Calculated properties

Formula, Case, Method, Remark, Result
isolated Ga atom dissolved in compacted a-SiO2, "εF = Eg/2, referenced to the VBM", DD-PBE0 on r2SCAN geometries, not checked against measurements; the glass is a bond-switching model, q of the most stable charge state 1 e
(101) facet of SiO2 (α-cristobalite) terminated by NH2 at an areal density of 4.9 nm⁻², "band of the rock of CH3 bonded to C (mixed with the rock of CH2 bonded to C and N; the 3rd highest in wavenumber of 3 such; 2 modes per cell) at the reacting site after the step N-H* + Hf(NEtMe)4 → N-Hf(NEtMe)3* + HNEtMe, cell area 1.6 nm²", rev-vdW-DF2, such values missed their lab check in r2SCAN+rVV10; one of several forms of this termination; the product may have lower forms, ω_harm (intensity-weighted mean) 774 1/cm
amorphous Ga-Zn oxide (Ga:Zn = 1:5), "Ga atom (bonded to 4 O; 3.85 Å from the defect) at interstitial H (charge -1; as H on metal; nearest metals Zn at 1.6 Å, Ga at 1.7 Å, Ga at 3.1 Å, Zn at 3.2 Å and Zn at 3.4 Å)", r²SCAN, "not checked against measurements; a learned potential made the glass; usually not the lowest form at this charge; without the cell's charged background, about 0.2 eV higher per unit of positive charge; with the core hole its sign may differ", initial-state Ga 1s core-level shift (CLS) from the mean Ga binding energy in the defect-free film -0.06 eV; initial-state Ga 1s core-level binding energy shift relative to the same atom in the defect-free structure -0.06 eV
Sr-doped polar orthorhombic ZrO2 (Pca2₁) with Sr on 6.25% of cation sites and charge-compensating vacancies on 3.12% of O sites, "εxx = εyy = -2% referred to the polar phase's (111) plane, this phase's own lowest-energy orientation, one SQS realization, Zr30Sr2O62", r²SCAN, not checked against measurements, energy relative to the polar orthorhombic Pca2_1 film 0.0 meV per formula unit